Computed values

Formula & Symmetry & System & Method & Result \\
\hline
orthorhombic PdGe$_2$ & Pnnm & - & isotropic Eliashberg theory in r2SCAN & r2SCAN-based isotropic Migdal–Eliashberg critical temperature corrected for spin-orbit interaction where applicable 0.7 K \\
orthorhombic ScInS$_3$ & Fddd & - & DD-r2SCANH with spin-orbit coupling & theoretical VBM–CBM gap 2.6 eV \\
BaAu4Al4 & I4/m & - & r2SCAN meta-GGA & bulk modulus B$_0$ 90 GPa \\
(010)-oriented orthorhombic NaY(SeO$_3$)$_2$ surface & Pna2$_1$ & - & r2SCAN meta-GGA & surface formation energy 0.4 J m-2 \\
Pr3GaTe2 & Fddd & - & r2SCAN+rVV10 & phonon mean free path at 50% cumulative lattice thermal conductivity at 300 K (BTE, r2SCAN) 42.1 nm; Γ$_{4ph}$/Γ$_{total}$ of heat-carrying phonons at 300 K (r2SCAN, BTE) 9.0 % \\
monoclinic MgCdZn$_2$S$_4$ & Pc & - & r2SCAN meta-GGA & G-modulus 25 GPa; tensile modulus 68 GPa \\
trigonal CdZn$_3$O$_4$ & P3m1 & - & r2SCANh & total magnetic moment per atom 0.0 μB per atom \\
La2Pt4AlSi3 & P-4m2 & - & r2SCAN, from the optical spectrum & free-carrier plasma energy 4.31 eV \\
hexagonal KPd$_2$Pb & P6$_3$/mmc & - & r2SCAN meta-GGA & charge-current spin polarization P$_j$ (majority spin positive) 0.00 %; smallest unscreened plasma frequency for any polarisation direction 1.46 eV; largest principal value of the plasma frequency tensor 5.24 eV; bulk resistivity times mean free path, ρ$_{0λ}$ 19.9 10⁻¹⁶ Ω m²; resistivity times electron mean free path along the axis where the product is smallest 14.2 10⁻¹⁶ Ω m²; ρλ figure of merit along the least favorable axis 105.5 10⁻¹⁶ Ω m² \\
tetragonal SrTa$_4$O$_6$ & P4/mmm & - & r2SCAN meta-GGA & V/N 13 Å3/atom \\
K5V3F14 & P4/mnc & - & r2SCAN+U & theoretical VBM–CBM gap 1.6 eV \\
CuNbO3F & P-1 & - & r2SCAN+U & G-modulus 51 GPa; tensile modulus 132 GPa \\
delafossite LuAgO$_2$ & R$\bar{3}$m & - & r2SCAN meta-GGA & κ$_{lat}$ along the a axis at 300 K from the phonon Boltzmann equation in r2SCAN 11.65 W/(m·K); b-axis κ$_l$ at T = 300 K obtained by solving the BTE with the r²SCAN functional 11.65 W/(m·K); c-axis lattice thermal conductivity at 300 K from the Boltzmann transport equation with r2SCAN 14.58 W/(m·K); phonon mean free path at 50% cumulative lattice thermal conductivity at 300 K (BTE, r2SCAN) 56.3 nm; lattice contribution to the thermal conductivity at 300 K (directional average, single isotope per element, r2SCAN + BTE) 12.68 W/(m·K); Γ$_{4ph}$/Γ$_{total}$ of heat-carrying phonons at 300 K (r2SCAN, BTE) 26.2 % \\
MgCdZn2Te4 & I-42m & carriers: electrons & a model fitted to full electron-phonon transport (PBEsol, on bands fitted to HSE06's, with spin-orbit coupling) & optimal orientation-averaged n-type S²σ from a model fitted to full e-ph matrix elements 7.3 μW/(cm K²) \\
monoclinic Sc$_6$SbSe$_3$ & P2$_1$/m & - & r2SCAN meta-GGA & E$_{form}$ -1.3 eV/atom \\
monoclinic Cs$_2$Cd$_2$S$_3$ & C2/m & - & HSE06 hybrid DFT & total magnetic moment per atom 0.0 μB per atom \\